crystal & space group & method & computed bandgap energy [eV] \\
\hline
CaTi2O4-type magnesium aluminate & - & HSE06 hybrid DFT & 7.11 \\
Ga2 Ge1 Hf8 Si1 & P422 & DFT (PBEsol) & 0.00 \\